Calculated properties

orthorhombic NaZnH3 (space group Pbcm) by DFT (r2SCAN) -> theoretical weight loss on complete H2 release 3.31 %
trigonal KNaGa2H6 (space group P-31c) by DFT (r2SCAN) -> theoretical weight loss on complete H2 release 2.91 %